{"compound": "the reaction Si2H6* → 2 SiH3* on Co/Si-terminated CoSi(100) precovered with 4.3 PF3 per nm²", "system": "1.17 nm² cell", "method": "r²SCAN+rVV10//rev-vdW-DF2", "remark": "not checked against measurements; the slab's lower magnetic state isn't used", "ΔEr (each adsorbed species calculated separately) [eV]": -1.17}
{"compound": "bare In0.5Ga0.5As(110)", "system": "etch step *InF2 + HF(g) → *InF2-F + H (on 1 As), where F is shared with Ga (HF splitting its H-F bond; once the site has reacted with 2 HF), 1.46 nm² cell", "method": "RPBE//r²SCAN+rVV10", "remark": "not checked against measurements; the alloy is an ordered stand-in", "reaction energy referenced to the separated reactants [eV]": -0.25}
{"compound": "MoBr* → Mo* + Br* on hexagonal MoSi2(10-11) (Si-terminated)", "method": "RPBE//rev-vdW-DF2", "remark": "this method puts whole depositions too far uphill; the surface itself rearranges", "ΔEr (each adsorbed species calculated separately) [eV]": 0.99}
{"compound": "Ir(acac)(CO)(ads) → Ir(acac)(ads) + CO(ads) on Ir(100)", "system": "acac: acetylacetonate", "method": "RPBE//rev-vdW-DF2", "remark": "this method puts whole depositions too far uphill", "ΔEr (each adsorbed species calculated separately) [eV]": -0.15}
{"compound": "elementary step AlH2Cl* → AlH2* + Cl* at the Al/Ru-terminated (110) surface of RuAl", "method": "rev-vdW-DF2", "remark": "this method puts whole depositions too far uphill", "ΔEr (each adsorbed species calculated separately) [eV]": 0.78}
{"compound": "otherwise hydrogen-terminated Si(001)-2×1 surface", "system": "reaction Ga(CH3)2* + H* → GaCH3* + CH4(g) (elimination from an adsorbed fragment; the group's CH3 leaves with the other site's H, and its Ga atom bonds to that site) at the two atoms of one dimer (Si-Ga(CH3)2 and Si-H), lateral cell size 2.36 nm²", "method": "r²SCAN+rVV10", "remark": "not checked against measurements", "reaction energy ΔE with the products at infinite separation [eV]": 0.90, "ΔE_rxn to the adsorbed products, prior to product desorption [eV]": 0.70, "ΔE_des (gaseous product) [eV]": 0.19}
{"compound": "otherwise H-covered Ge(001)-2×1", "system": "reaction F* + H* → HF(g) (recombinative desorption) at neighbouring atoms of two dimers in one row (Ge-F and Sn-H), 2.56 nm² cell", "method": "r²SCAN+rVV10", "remark": "not checked against measurements", "reaction energy ΔEr to the isolated products [eV]": 1.62, "reaction energy with products still adsorbed [eV]": 1.26, "energy required to desorb the gaseous product [eV]": 0.36}
{"compound": "the reaction Zr(MeCp)* + H* → Zr* + MeCpH* on Al-terminated D023-ZrAl3(110)", "system": "MeCpH: 1-methylcyclopentadiene", "method": "r²SCAN+rVV10//rev-vdW-DF2", "remark": "this method puts whole depositions too far uphill", "ΔEr (each adsorbed species calculated separately) [eV]": 2.43}
{"compound": "the reaction HfCpCl3* + SiCl3* → HfCpCl2* + SiCl4* on Si-terminated HfSi(210) (axes b < c < a)", "method": "RPBE//rev-vdW-DF2", "remark": "this method puts whole depositions too far uphill", "ΔEr (each adsorbed species calculated separately) [eV]": 1.22}
{"compound": "Ta(CH3O)5(NH2)* → Ta(CH3O)5* + NH2* on the N-terminated ε-TaN(10-11) surface", "method": "optB88-vdW//rev-vdW-DF2", "remark": "this method puts whole depositions too far uphill", "ΔEr (each adsorbed species calculated separately) [eV]": -2.08}
{"compound": "clean hexagonal La2O3(0001) surface", "system": "ligand transfer O* + Hhfac → O-H* + hfac*, which hands hfac to a top La atom (originally bonded to 6 O), A = 1.20 nm² per surface cell", "method": "RPBE//r²SCAN+rVV10", "remark": "not checked against measurements", "reaction energy referenced to the separated reactants [eV]": -0.85}
{"compound": "borophosphosilicate glass with three B and two P to 14 Si (modelled as Si28B6P4O75)", "system": "reaction P-O + HBr → P-Br + H-O of one molecule with one P-O bond, at one 1.56 Å bond picked as typical, with the attacked P bonded to 4 O, and the leaving O to 1 P and 1 Si at an angle of 138° to the bond", "method": "rev-vdW-DF2 on r²SCAN+rVV10 geometries", "remark": "the same calculation in r2SCAN+rVV10 missed its lab check on reaction energies; the glass is a bond-switching model", "energy change on reaction, starting from the free gas and the gas-free glass (negative when favoured) [eV]": 0.77}
{"compound": "elementary step SiFN(CH3)2* → SiN(CH3)2* + F* at the Si/Ti-terminated (0001) surface of Ti5Si3", "method": "r²SCAN+rVV10//rev-vdW-DF2", "remark": "not checked against measurements; run without spin, with rev-vdW-DF2's change with spin added; the program warned about an electronic state", "ΔEr (each adsorbed species calculated separately) [eV]": -0.72}
{"compound": "RhCl(PF3)2 + Si → Rh(PF3)2 + SiCl reaction with all species adsorbed on Rh(100)", "method": "optB88-vdW//rev-vdW-DF2", "remark": "this method puts whole depositions too far uphill; a bond is so stretched that an adsorbate may be little more than its pieces; a ligand is bound by another atom than usual", "ΔEr (each adsorbed species calculated separately) [eV]": -0.06}
{"compound": "reaction Pt(MeCp)(CH3)3* + O* → Pt(cyclo[C(CH2)CHCHCHCH])(CH3)3* + OH* on Pt(111)", "method": "r²SCAN+rVV10//rev-vdW-DF2", "remark": "this method puts whole depositions too far uphill; an adsorbate's ring lies on the surface, and has nearly left its metal", "ΔEr (each adsorbed species calculated separately) [eV]": -1.53}
{"compound": "CH3CH* → CH2CH* + H* on Al/Cu-terminated η2-CuAl(001) (axes b < c < a)", "method": "RPBE//rev-vdW-DF2", "remark": "not checked against measurements", "ΔEr (each adsorbed species calculated separately) [eV]": 0.56}
{"compound": "(0001) surface of α-Al2O3, hydroxylated with 15.3 bridging OH per nm²", "system": "reaction O-GaEt2* + H2O → O-GaEt(OH)* + C2H6 (co-reactant's ligand exchange; following O-H* + GaEt3 → O-GaEt2* + C2H6; the grafted Ga is bonded to one O and one OH of the surface), lateral cell size 1.37 nm²", "method": "HSE06-D3(BJ)//r²SCAN+rVV10", "remark": "not checked against measurements", "net energy change from isolated reactants to isolated products [eV]": -1.06, "ΔE_rxn from separated reactants to products still adsorbed on the surface [eV]": -1.33, "ΔE_des (gaseous product) [eV]": 0.27}
{"compound": "clean Ni(111)", "system": "etch step XeF2(g) → F (on 3 Ni) + XeF (on 2 Ni) (XeF2 breaking its Xe-F bond), A = 0.83 nm² per surface cell", "method": "rev-vdW-DF2//r²SCAN+rVV10", "remark": "not checked against measurements", "reaction energy referenced to the separated reactants [eV]": -1.99}
{"compound": "hydroxylated rutile SnO2(110) with terminal OH at 4.7 nm⁻² and bridging OH at 4.7 nm⁻²", "system": "reaction O-H* + Hf(NMe2)4 → O-Hf(NMe2)3* + HNMe2 (first ligand exchange), lateral cell area of 1.29 nm²", "method": "rev-vdW-DF2//r²SCAN+rVV10", "remark": "not checked against measurements; a structure isn't fully relaxed; charge probably enters the slab's conduction band, so it's sensitive to the k-mesh and method; sensitive to the slab's thickness", "reaction energy ΔE, separated reactants → separated products, at the most favorable site found [eV]": -1.79}
{"compound": "surface reaction Al(CH3CH(CH2)CH3)2F(ads) → Al(CH3CH(CH2)CH3)2(ads) + F(ads) on Ni2Al3(10-11) with Al termination", "method": "RPBE//rev-vdW-DF2", "remark": "this method puts whole depositions too far uphill", "ΔEr (each adsorbed species calculated separately) [eV]": 0.14}
{"compound": "the reaction Si3H8* + Cl* → SiH3SiH2SiH2* + HCl* on Si-terminated PtSi(011) (axes b < a < c) precovered with 6.3 Cl per nm²", "system": "1.58 nm² cell", "method": "rev-vdW-DF2", "remark": "not checked against measurements; the layer rearranges into a higher form than its reference, and a lower one may exist", "ΔEr (each adsorbed species calculated separately) [eV]": 0.21}
{"compound": "surface reaction NiCl2_ads → NiCl_ads + Cl_ads on NiSi(010) terminated by both Ni and Si atoms (axis convention b < a < c)", "method": "optB88-vdW//rev-vdW-DF2", "remark": "this method puts whole depositions too far uphill", "ΔEr (each adsorbed species calculated separately) [eV]": -0.56}
{"compound": "(101)-oriented SiO2 in the alpha-cristobalite phase with 4.9 surface F atoms per nm²", "system": "etch step (*O)SiF3 + HF(g) + NH3(g) → *OH + NH3(g) + SiF4(g) (HF breaking the last Si-O back bond, with NH3 as the proton's relay; once the site has reacted with 2 HF), 1.63 nm² slab model", "method": "r²SCAN+rVV10", "remark": "not checked against measurements", "net energy change from isolated reactants to isolated products [eV]": -0.18, "E(adsorbed products) − E(separated reactants) [eV]": -1.42, "product desorption energy (total for both gas molecules) [eV]": 1.24}
{"compound": "α-AlF3(01-12) with one extra AlF3 formula unit", "system": "ligand transfer F* + Si(CH3)3(NMe2) → NMe2* + SiF(CH3)3, which hands NMe2 to the added Al atom (originally bonded to 5 F), A = 1.92 nm² per surface cell", "method": "rev-vdW-DF2//r²SCAN+rVV10", "remark": "not checked against measurements; the product has a lower form", "energy of reaction between the separated reactants and the separated products [eV]": 0.78, "E_des(product) [eV]": 1.47}
{"compound": "reaction Al(hfac)(CH3)2* → Al(hfac)(CH3)* + CH3* on Al/Cu-terminated θ-CuAl2(101)", "system": "hfac: hexafluoroacetylacetonate", "method": "optB88-vdW//rev-vdW-DF2", "remark": "this method puts whole depositions too far uphill", "ΔEr (each adsorbed species calculated separately) [eV]": -0.33}
{"compound": "otherwise H-covered AlN(0001)", "system": "reaction SiH2Cl2(g) + NH2* → NH(SiH2Cl)* + HCl(g) (exchange with a surface group; the molecule's Si atom gives one of its own H atoms to the leaving group, and takes the surface's) at a surface Al atom, H on three top atoms in four, a neighbouring Al bears H, 1.00 nm² cell", "method": "RPBE//r²SCAN+rVV10", "remark": "not checked against measurements; the surface rearranged as it relaxed", "net energy change from isolated reactants to isolated products [eV]": 0.54}
{"compound": "reaction HCl* → Cl* + H* on Si-terminated IrSi(011) (axes b < a < c) precovered with 8.9 Cl per nm²", "system": "lateral cell area: 1.57 nm²", "method": "RPBE//rev-vdW-DF2", "remark": "not checked against measurements", "ΔEr (each adsorbed species calculated separately) [eV]": 0.03}
{"compound": "vitreous InGaZnO4", "system": "reaction Ga-O + CH3OH → Ga-OCH3 + H-O of one molecule with one Ga-O bond, for cleavage of an individual 1.91 Å Ga–O bond chosen for a low-lying transition state, target Ga bearing 5 O, departing O shared by 2 Ga and 1 In at 104° and 105° to that bond", "method": "r²SCAN+rVV10", "remark": "this method missed its lab check on reaction energies; a learned potential made the glass; other bonds change too; the search is unsure in glasses with a metal", "energy change on reaction, starting from the free gas and the gas-free glass (negative when favoured) [eV]": 0.46}
{"compound": "dissociation of adsorbed Al(CH3)2Cl into adsorbed Al(CH3)Cl and CH3 on the Al-terminated NiAl(100) surface", "method": "optB88-vdW//rev-vdW-DF2", "remark": "this method puts whole depositions too far uphill", "ΔEr (each adsorbed species calculated separately) [eV]": -0.49}
{"compound": "surface reaction NH2* + O* → NH* + OH* on the Si-terminated Mo5Si3(110) surface", "method": "r²SCAN+rVV10//rev-vdW-DF2", "remark": "not checked against measurements", "ΔEr (each adsorbed species calculated separately) [eV]": 0.52}
{"compound": "vitreous Ta3N5", "system": "reaction Ta-N + HCl → Ta-Cl + H-N of one molecule with one Ta-N bond, breaking one 1.94 Å bond picked to give a low-energy product, where the target Ta has 5 bonds to N and the outgoing N has 3 to Ta, the breaking one meeting the others at 100° and 102°", "method": "r²SCAN on r²SCAN+rVV10 geometries", "remark": "the same calculation in r2SCAN+rVV10 missed its lab check on reaction energies; a learned potential made the glass; other bonds change too; the search is unsure in glasses with a metal; the molecule falls apart with no barrier; the attacked bond doesn't fully break", "energy change on reaction, starting from the free gas and the gas-free glass (negative when favoured) [eV]": -0.69}
{"compound": "vitreous GeSe2", "system": "reaction Ge-Se + H2S → Ge-SH + H-Se of one molecule with one Ge-Se bond, at one 2.39 Å bond picked as typical, with the attacked Ge bonded to 4 Se, and the leaving Se to 1 Se and 1 Ge at an angle of 102° to the bond", "method": "r²SCAN+rVV10", "remark": "this method missed its lab check on reaction energies; a learned potential made the glass; includes a lasting rearrangement of the glass", "energy change on reaction, starting from the free gas and the gas-free glass (negative when favoured) [eV]": 0.49}